DFT results

crystal & space group & case & theory & result \\
\hline
hexagonal InCu$_2$AgCo$_2$ & P$\bar{6}$m2, no. 187 & - & PBEsol & ΔE$_f$ 0.3 eV per atom \\
C4F6 & R-3m & +3% biaxial strain in the (0001) plane, other dimensions held & SevenNet-l3i5+D3(BJ) (machine-learned potential) & E(ε) − E(0) 1.738 meV per atom; average in-plane stress (tensile positive) 0.646 GPa \\
monoclinic CoU$_2$S$_5$ & C2/c, no. 15 & +3% (001) biaxial strain & HSE06 & magnetization M 0.6 μB/atom \\
tetragonal Ag$_6$AuCuSc$_4$ & I4mm, no. 107 & - & PBEsol & bulk modulus K 110 GPa \\
Cd5PbS3Se3 & P3m1 & on the lattice of Cd5HgS3Se3 & r2SCAN & hole effective mass (harmonic mean over directions) 1.823 mₑ \\
trigonal Pt$_2$TiS$_3$Se$_3$ & P3m1, no. 156 & - & rev-vdW-DF2 & mean atomic volume 20 Å3/atom \\
cubic ordered Mg$_{0.5}$Zn$_{0.5}$Pd & Pm$\bar{3}$m, no. 221 & - & SevenNet-0 (machine-learned potential) & mean atomic volume 15 Å3/atom \\
monoclinic Al$_2$Se$_3$S$_2$ & Cm, no. 8 & - & PBEsol & electron effective mass 0.61 mₑ \\